Computed values

## HfNiIr (space group P63/mmc)
r2SCAN meta-GGA results
EFG V<sub>zz</sub> (Hf): 9.75 ×10²¹ V/m²
hafnium electric field gradient (EFG) asymmetry parameter: 0.00
Hf quadrupolar coupling constant C<sub>Q</sub> (absolute value): 795 MHz
highest pure quadrupole resonance frequency of hafnium: 170 MHz
EFG V<sub>zz</sub> (Ni): 3.88 ×10²¹ V/m²
nickel electric field gradient (EFG) asymmetry parameter: 0.00

## FrGaGe (space group P-6m2)
r2SCAN meta-GGA results
EFG V<sub>zz</sub> (Fr): -36.5 ×10²¹ V/m²
francium electric field gradient (EFG) asymmetry parameter: 0.00
EFG V<sub>zz</sub> (Ga): 12.3 ×10²¹ V/m²
gallium electric field gradient (EFG) asymmetry parameter: 0.00
Ga quadrupolar coupling constant C<sub>Q</sub> (absolute value): 50.8 MHz
highest pure quadrupole resonance frequency of gallium: 25.4 MHz

## ZrNiAl<sub>2</sub> (space group Pnma)
r2SCAN meta-GGA results
EFG V<sub>zz</sub> (Zr): -5.44 ×10²¹ V/m²
zirconium electric field gradient (EFG) asymmetry parameter: 0.63
Zr quadrupolar coupling constant C<sub>Q</sub> (absolute value): 23.2 MHz
highest pure quadrupole resonance frequency of zirconium: 6.52 MHz
EFG V<sub>zz</sub> (Ni): 4.46 ×10²¹ V/m²
nickel electric field gradient (EFG) asymmetry parameter: 0.22

## Bi<sub>3</sub>In<sub>3</sub>S<sub>8</sub> (space group R-3m)
r2SCAN+rVV10 results
EFG V<sub>zz</sub> (Bi): -19.9 ×10²¹ V/m²
bismuth electric field gradient (EFG) asymmetry parameter: 0.18
Bi quadrupolar coupling constant C<sub>Q</sub> (absolute value): 203 MHz
highest pure quadrupole resonance frequency of bismuth: 33.8 MHz

## YMgInTe<sub>3</sub> (space group Cmcm)
r2SCAN+rVV10 results
EFG V<sub>zz</sub> (Y): 3.46 ×10²¹ V/m²
yttrium electric field gradient (EFG) asymmetry parameter: 0.03
EFG V<sub>zz</sub> (Mg): -0.85 ×10²¹ V/m²
magnesium electric field gradient (EFG) asymmetry parameter: 0.30
Mg quadrupolar coupling constant C<sub>Q</sub> (absolute value): 4.07 MHz
highest pure quadrupole resonance frequency of magnesium: 1.20 MHz

## Sc2HfNi3 (space group Cmmm)
r2SCAN meta-GGA results
EFG V<sub>zz</sub> (Sc): 0.49 ×10²¹ V/m²
scandium electric field gradient (EFG) asymmetry parameter: 0.70
Sc quadrupolar coupling constant C<sub>Q</sub> (absolute value): 2.60 MHz
highest pure quadrupole resonance frequency of scandium: 0.528 MHz
EFG V<sub>zz</sub> (Hf): -4.07 ×10²¹ V/m²
hafnium electric field gradient (EFG) asymmetry parameter: 0.96

## NaPbGaF6 (space group P312)
r2SCAN meta-GGA results
EFG V<sub>zz</sub> (Ga): 0.41 ×10²¹ V/m²
gallium electric field gradient (EFG) asymmetry parameter: 0.00
Ga quadrupolar coupling constant C<sub>Q</sub> (absolute value): 1.69 MHz
highest pure quadrupole resonance frequency of gallium: 0.843 MHz
EFG V<sub>zz</sub> (F): 9.29 ×10²¹ V/m²
fluorine electric field gradient (EFG) asymmetry parameter: 0.32

## Cu<sub>2</sub>Au<sub>8</sub>Zn<sub>3</sub> (space group Cmmm)
r2SCAN meta-GGA results
EFG V<sub>zz</sub> (Cu): 1.21 ×10²¹ V/m²
copper electric field gradient (EFG) asymmetry parameter: 0.28
Cu quadrupolar coupling constant C<sub>Q</sub> (absolute value): 6.46 MHz
highest pure quadrupole resonance frequency of copper: 3.27 MHz

## TlCeCuSe<sub>3</sub> (space group Cmcm)
r2SCAN+rVV10 results
EFG V<sub>zz</sub> (Tl): 3.42 ×10²¹ V/m²
thallium electric field gradient (EFG) asymmetry parameter: 0.25
EFG V<sub>zz</sub> (Cu): -0.31 ×10²¹ V/m²
copper electric field gradient (EFG) asymmetry parameter: 0.79
Cu quadrupolar coupling constant C<sub>Q</sub> (absolute value): 1.65 MHz
highest pure quadrupole resonance frequency of copper: 0.909 MHz

## LuAgSi (space group P-62m)
r2SCAN meta-GGA results
EFG V<sub>zz</sub> (Lu): 6.99 ×10²¹ V/m²
lutetium electric field gradient (EFG) asymmetry parameter: 0.75
Lu quadrupolar coupling constant C<sub>Q</sub> (absolute value): 590 MHz
highest pure quadrupole resonance frequency of lutetium: 119 MHz
EFG V<sub>zz</sub> (Ag): -1.65 ×10²¹ V/m²
silver electric field gradient (EFG) asymmetry parameter: 0.16

## Ag<sub>2</sub>Mo<sub>3</sub>O<sub>9</sub>(SeO<sub>3</sub>) (space group P2<sub>1</sub>/c)
r2SCAN meta-GGA results
EFG V<sub>zz</sub> (Se): -34.0 ×10²¹ V/m²
selenium electric field gradient (EFG) asymmetry parameter: 0.18

## CaAs (space group P6<sub>3</sub>/mmc)
r2SCAN+rVV10 results
EFG V<sub>zz</sub> (Ca): -0.43 ×10²¹ V/m²
calcium electric field gradient (EFG) asymmetry parameter: 0.00
Ca quadrupolar coupling constant C<sub>Q</sub> (absolute value): 0.428 MHz
highest pure quadrupole resonance frequency of calcium: 0.092 MHz